Crystal & Symmetry & Case & Method & Remark & Result \\
\hline
zinc-blende InP & F-43m & O on P's site next to Si on In's site, charge +1, spin 1/2, about Cs symmetry & HSE06 & this charge is never the stable one & spin population summed over all In atoms 0.57 electrons; spin population summed over all O atoms 0.09 electrons; spin population summed over all P atoms 0.33 electrons; spin population summed over all Si atoms 0.01 electrons \\
Si & - & sulfur on a lattice site neighboring indium on a lattice site, S = 1/2 center, net charge 0, symmetry ~C3v & r2SCAN on HSE06 geometries & probably depends on the cell's size & spin population summed over all In atoms 0.01 electrons; spin population summed over all S atoms 0.04 electrons; spin population summed over all Si atoms 0.95 electrons \\